| Formula | Symmetry | Theory | Result | experiment |
|---|---|---|---|---|
| AgCl | Pm-3m | DFT (PBE) | density ρ 5.909 g/cc; average nearest-neighbour interatomic distance 2.969 angstrom; a-axis length 3.428 angstrom; minimum nearest-neighbour distance for Ag 2.969 angstrom | AgCl (face centered cubic, Fm-3m): density = 5.56 g/cm³ |
| IrCu | Pm-3m | revTPSS | density of states within about 0.2 eV of the Fermi energy 1.778 states/eV per atom; Fermi velocity averaged over the Fermi surface 3.094 10⁵ m/s | - |